DFT results

When Ga on P's site in zinc-blende GaP [F-43m] (charge 0, spin 1, about C3v symmetry, nucleus: Ga with 3 P at 2.33 to 2.36 Å and 1 Ga at 2.50 Å, 2.5 Å from the atom with the most spin, mean of 3 alike) is calculated with DD-PBE0 on HSE06 geometries (remark: the ground state is unsure), the net spin on the atom (in its Voronoi cell) is 0.194 electrons.
When the Zr-F pair (Zr_{Y}–F_{O}) in cubic yttrium oxide (charge -1, spin 1/2, on the Y site with 6 O at a mean 2.28 Å, about C1 symmetry, nucleus: Y with 6 O at 2.24 to 2.38 Å, 3.71 Å from the atom with the most spin) is calculated with DD-PBE0 on HSE06 geometries, the net spin on the atom (in its Voronoi cell) is 0.133 electrons.
When the N-Cl pair (N_{O}–Cl_{O}) in monoclinic zirconia (charge -1, spin 1/2, on the O site with 4 Zr at a mean 2.21 Å and the O site with 3 Zr at a mean 2.09 Å, about C1 symmetry, nucleus: Zr with 7 O at 2.06 to 2.30 Å, 5.56 Å from the atom with the most spin) is calculated with PBEsol on HSE06 geometries, the net spin on the atom (in its Voronoi cell) is 0.008 electrons.
We ran PBEsol on HSE06 geometries on Au on Si's site in 3C-SiC [F-43m] (3C polytype, charge -1, spin 1, about C3v symmetry, nucleus: Si with 4 C at 1.85 to 1.90 Å, 3.09 Å from the atom with the most spin, mean of 6 alike) (remark: the ground state is unsure) and found that its net spin on the atom (in its Voronoi cell) is 0.021 electrons.
We ran r²SCAN on HSE06 geometries on Au substituting for Ti (Au_{Ti}) in tetragonal strontium titanate [I4/mcm] (charge -2, spin 1/2, about C1 symmetry, nucleus: Ti with 6 O at 1.82 to 2.07 Å, 3.9 Å from the atom with the most spin) (remark: this charge is never the stable one; some of the distortion may be the host's own) and found that its net spin on the atom (in its Voronoi cell) is 0.034 electrons.
We ran r²SCAN on HSE06 geometries on the vacancy-Ge pair (V_{C}–Ge_{C}) in cubic diamond (carbon) (charge -1, spin 1/2, about C2h symmetry, nucleus: C with 4 C at 1.54 to 1.56 Å, 2.46 Å from the atom with the most spin, mean of 4 alike) and found that its net spin on the atom (in its Voronoi cell) is 0.013 electrons.
When La substituting for Hf (La_{Hf}) in monoclinic hafnium oxide [P2₁/c] (charge +2, spin 3/2, about C1 symmetry, nucleus: Hf with 7 O at 2.00 to 2.31 Å, 7.45 Å from the atom with the most spin) is calculated with HSE06 (remark: a lower, rearranged state exists), the net spin on the atom (in its Voronoi cell) is -0.013 electrons, the net s spin on the atom (in its PAW sphere) is -0.001 electrons and the net d spin on the atom (in its PAW sphere) is -0.013 electrons.
We ran r²SCAN on HSE06 geometries on the vacancy-N pair (V_{O}–N_{O}) in HZO [Pc] (polar orthorhombic phase, Hf and Zr in alternate (001) planes, charge 0, spin 1/2, on the O site with 1 Hf and 2 Zr at a mean 2.11 Å and the O site with 2 Hf and 2 Zr at a mean 2.19 Å, about C1 symmetry, nucleus: Hf with 6 O at 2.06 to 2.27 Å and 1 N at 2.15 Å, 6.39 Å from the atom with the most spin) and found that its net spin on the atom (in its Voronoi cell) is 0.011 electrons.